Calculated properties

monoclinic LuInSb2O8 (space group Cm, #8) | r²SCAN | Sb-site bond length averaged over the 6 nearest neighbours: 1.995 Å
monoclinic In3Al2GaSb6 (space group C2/m, #12) | PBEsol | Sb-site bond length averaged over the 6 nearest neighbours: 2.939 Å